Simulation summary

According to r2SCAN ΔSCF on r2SCAN+rVV10 geometries, an O atom (in C4H10AlO; bonded to C and Al, and to Ga of the surface) of reacted AlMe2(OiPr) (split into C4H10AlO (on Ga and O) and CH3 (on Ga)) on bare β-Ga2O3(010) (coverage 0.73 per nm²) (remark: its lab check passed, but had no case like this; the surface is metastable, as it has a lower form; other products may be lower) has an O 1s binding energy (referenced to the vacuum level of the adsorbate-free surface, calibrated to one measured line) of 537.35 eV, an O 1s relative binding energy (substrate line set to zero) of 1.01 eV, an O 1s initial-state shift vs. the substrate line of 0.49 eV and a ΔBE_final(O 1s) vs. substrate peak of 0.52 eV.
At the PBEsol ΔSCF on r2SCAN+rVV10 geometries level, an O atom (in CHO2; bonded to C, and to La of the surface; accepting 3 H bonds from O) of reacted HCOOH (split into CHO2 (on La) and H (on O)) on (0001) face of hexagonal-phase La2O3 after hydroxylation, with OH at an areal density of 10.0 nm⁻² (surface concentration Γ = 0.83 nm⁻²) (remark: its lab check passed, but had no case like this; one of several forms of this termination; the surface is metastable, as it has a lower form; other products may be lower; a little less sure, as it converged slowly) shows an O 1s binding energy (referenced to the vacuum level of the adsorbate-free surface, calibrated to one measured line) of 535.29 eV.
At the PBEsol ΔSCF on r2SCAN+rVV10 geometries level, an O atom (bonded to H and C; donating an H bond to N) of intact adsorbed hexafluoroacetylacetone (enol) on AlN(10-10) (clean surface) (surface concentration Γ = 1.08 nm⁻²) (remark: its lab check passed, but had no case like this; at best metastable, as a reacted form is lower) shows an O 1s binding energy (referenced to the vacuum level of the adsorbate-free surface, calibrated to one measured line) of 537.20 eV.
At the PBEsol ΔSCF on r2SCAN+rVV10 geometries level, a surface O atom (bonded to 2 Ti, and to Ti of the adsorbate; 1.1 Å below the adsorbate-free surface's top heavy atom) beside the adsorbed product of the step O-TiBr3* + H2O → O-TiBr2(OH)* + HBr (earlier: TiBr4 binds at O-H and loses Br as HBr) on hydroxylated anatase TiO2(001), with 4.7 terminal OH per nm² (coverage 0.78 per nm²) (remark: its lab check passed, but had no case like this; the real surface's full reconstruction is left out; the product may have lower forms) shows an O 1s binding energy (referenced to the vacuum level of the adsorbate-free surface, calibrated to one measured line) of 535.86 eV and an O 1s relative binding energy (substrate line set to zero) of 0.18 eV.
According to r2SCAN ΔSCF on r2SCAN+rVV10 geometries, a surface O atom (bonded to H and Si, and to W of the adsorbate; donating an H bond to O; 0.2 Å below the adsorbate-free surface's top heavy atom) beside the adsorbed product of the step O-WCl4* + NH3 → O-WCl3(NH2)* + HCl (earlier: WCl5 binds at O-H and loses Cl as HCl) on (101) face of alpha-cristobalite SiO2 carrying 4.9 hydroxyls per square nanometre as single silanols (surface concentration Γ = 0.61 nm⁻²) (remark: its lab check passed, but had no case like this; the product may have lower forms) has an O 1s binding energy (referenced to the vacuum level of the adsorbate-free surface, calibrated to one measured line) of 538.91 eV, an O 1s relative binding energy (substrate line set to zero) of 0.94 eV, an O 1s initial-state shift vs. the substrate line of 0.89 eV and a ΔBE_final(O 1s) vs. substrate peak of 0.05 eV.
According to r2SCAN ΔSCF on r2SCAN+rVV10 geometries, a surface O atom (bonded to Zn, and to Ta of the adsorbate; accepting an H bond from O; 0.6 Å above the adsorbate-free surface's top heavy atom) beside reacted TaCl5 (split into Cl4Ta (on O and Zn) and Cl (on Zn)) on hydroxyl-covered wurtzite-type ZnO(0001) bearing 5.6 bridge-bonded OH groups per square nanometer (surface concentration Γ = 0.92 nm⁻²) (remark: its lab check passed, but had no case like this; the slab has an unscreened polarization field; the slab's own field lowers the top's lines by roughly 0.2 eV against the substrate's; other products may be lower) has an O 1s binding energy (referenced to the vacuum level of the adsorbate-free surface, calibrated to one measured line) of 533.69 eV, an O 1s relative binding energy (substrate line set to zero) of 0.41 eV and an O 1s initial-state shift vs. the substrate line of 0.29 eV.
At the r2SCAN ΔSCF on r2SCAN+rVV10 geometries level, a surface O atom (bonded to H and 2 Hf, and to Hf of the adsorbate; donating an H bond to O; 0.5 Å below the adsorbate-free surface's top heavy atom) beside intact adsorbed HfCl4 on hydroxylated monoclinic HfO2(001) surface (7.6 bridging OH/nm²) (surface concentration Γ = 0.95 nm⁻²) (remark: its lab check passed, but had no case like this; partly dissociated, with a bond stretched by over 18%) shows an O 1s binding energy (referenced to the vacuum level of the adsorbate-free surface, calibrated to one measured line) of 536.69 eV, an O 1s relative binding energy (substrate line set to zero) of 1.38 eV, an O 1s initial-state shift vs. the substrate line of 0.63 eV and a ΔBE_final(O 1s) vs. substrate peak of 0.75 eV.
At the r2SCAN ΔSCF on r2SCAN+rVV10 geometries level, a surface O atom (bonded to In, and to Cl of the adsorbate; 0.8 Å above the adsorbate-free surface's top heavy atom) beside reacted ClF3 (split into ClF2 (on In and O) and F (on In)) on In2O3(111) (bixbyite, clean surface) (surface concentration Γ = 0.56 nm⁻²) (remark: its lab check passed, but had no case like this; other products may be lower; less sure, as electrons probably drifted into a level that the hole pulls down) shows an O 1s binding energy (referenced to the vacuum level of the adsorbate-free surface, calibrated to one measured line) of 538.18 eV, an O 1s relative binding energy (substrate line set to zero) of 3.24 eV and a ΔBE_final(O 1s) vs. substrate peak of 1.11 eV.
According to HSE06 ΔSCF on r2SCAN+rVV10 geometries, an O atom (bonded to N, and to Zr of the surface) of intact adsorbed N2O on pristine monoclinic ZrO2(-111) (surface concentration Γ = 0.75 nm⁻²) (remark: its lab check passed, but had no case like this; less sure, as electrons probably drifted into a level that the hole pulls down) has an O 1s binding energy (referenced to the vacuum level of the adsorbate-free surface, calibrated to one measured line) of 540.96 eV and an O 1s relative binding energy (substrate line set to zero) of 5.78 eV.
According to PBEsol ΔSCF on r2SCAN+rVV10 geometries, an O atom (bonded to C and Ta; accepting 2 H bonds from O; one of 5 alike) of intact adsorbed Ta(OEt)5 on (0001)-oriented α-Al2O3 with its surface hydroxylated to 15.3 bridging OH per nm² (surface concentration Γ = 0.73 nm⁻²) (remark: its lab check passed, but had no case like this) has an O 1s binding energy (referenced to the vacuum level of the adsorbate-free surface, calibrated to one measured line) of 535.83 eV and an O 1s relative binding energy (substrate line set to zero) of 1.48 eV.
According to r2SCAN ΔSCF on r2SCAN+rVV10 geometries, an O atom (in a molecule with no bond to the surface; bonded to C and Si) of intact adsorbed SiMe3(OMe) on Ru(0001) with one hcp-bound O atom per four top-layer Ru atoms (2×2 periodicity) (surface concentration Γ = 0.99 nm⁻²) (remark: its lab check passed, but had no case like this) has an EB(O 1s) (EF = 0, calibrated to one experimental line) of 531.96 eV.
At the PBEsol ΔSCF on r2SCAN+rVV10 geometries level, an O atom (bonded to N, and to Al of the surface) of intact adsorbed N2O on bare Al(111) surface (surface concentration Γ = 0.91 nm⁻²) (remark: its lab check passed, but had no case like this; at best metastable, as a reacted form is lower) shows an EB(O 1s) (EF = 0, calibrated to one experimental line) of 531.31 eV.